First-principles data

tetragonal KCl$_2$F (space group P4/mmm) (cell parameters taken from RbCl$_2$F) was studied in PBEsol, where its min. optical phonon freq. at Γ (imag. as negative) equals 57.62 cm⁻¹, its average high-frequency dielectric constant equals 3.070, its polarization-averaged long-wavelength refractive index equals 1.752 and its extraordinary minus ordinary refractive index equals 0.858.
tetragonal ZrGeO$_4$ (space group I4$_1$md) was studied in r2SCAN+rVV10, where its calculated band gap E$_g$ equals 2.71 eV.